DFT results

unsupported (011) nanosheet comprising 8 cationic layers of orthorhombic Pca21-HfO2, polar c axis, coverage of 3 HCl per 37 Å² on each face | one-shot HSE06 on r2SCAN+rVV10 orbitals and geometries (remark: not checked against measurements) | relative energy of the parent bulk polymorph, referenced to bulk monoclinic P21/c: 71.9 meV per cation
clean Si(100)-p(2×2) surface with asymmetric dimers, C atom (bonded to 2 C and O) of intact adsorbed hexafluoroacetylacetone (enol), surface concentration Γ = 0.85 nm⁻² | r2SCAN on r2SCAN+rVV10 geometries | ground-state Bader charge of C: 0.71 e